Simulation summary

- BaLaC (P4/nmm): DFT-PBEsol DOS near E_F (about ±0.2 eV) 0.813 states/eV per atom